Calculated properties

beta-silver aluminate, +1% biaxial strain parallel to (001), zero out-of-plane strain; r2SCAN meta-GGA; average nearest-neighbor distance ⟨dNN⟩: 1.916 Å; minimum distance from O to its nearest neighbors: 1.761 Å; longest center-to-vertex distance in the O coordination polyhedron: 1.771 Å
ordered ZrS1.5Se0.25Te0.25 (P3m1), at the lattice parameters of Pt4S6SeTe; r2SCAN+rVV10; average nearest-neighbor distance ⟨dNN⟩: 2.538 Å; ⟨d⟩ from the Zr site to its 6 NNs: 2.559 Å
Ba2MnP2O8 (C2/m), +1.6% biaxial strain in the (001) plane, other dimensions held; HSE06 hybrid DFT; average nearest-neighbor distance ⟨dNN⟩: 1.765 Å; minimum distance from O to its nearest neighbors: 1.525 Å; longest center-to-vertex distance in the O coordination polyhedron: 1.558 Å
Sc3O (P6322), +1.5% biaxial strain parallel to (0001), zero out-of-plane strain; r2SCAN meta-GGA; average nearest-neighbor distance ⟨dNN⟩: 2.269 Å; minimum distance from O to its nearest neighbors: 2.269 Å; longest center-to-vertex distance in the O coordination polyhedron: 2.269 Å
Cs2GeCl5Br (I4mm), uniaxial [001] strain of +3%, laterally clamped; HSE06 hybrid DFT; average nearest-neighbor distance ⟨dNN⟩: 2.651 Å; minimum distance from Cl to its nearest neighbors: 2.303 Å; longest center-to-vertex distance in the Cl coordination polyhedron: 2.305 Å
W2MoSiC4 (P3m1), -3% biaxial strain parallel to (0001), zero out-of-plane strain; r2SCAN meta-GGA; average nearest-neighbor distance ⟨dNN⟩: 1.930 Å; minimum distance from Si to its nearest neighbors: 1.833 Å; longest center-to-vertex distance in the Si coordination polyhedron: 1.895 Å
ordered In0.5Al0.5BP2 (P3m1), -4.5% biaxial strain parallel to (0001), zero out-of-plane strain; r2SCAN meta-GGA; average nearest-neighbor distance ⟨dNN⟩: 2.090 Å; minimum distance from B to its nearest neighbors: 1.936 Å; longest center-to-vertex distance in the B coordination polyhedron: 2.065 Å
LiVBr4 (P2/m), 120° magnetic spiral; rVV10; average nearest-neighbor distance ⟨dNN⟩: 2.583 Å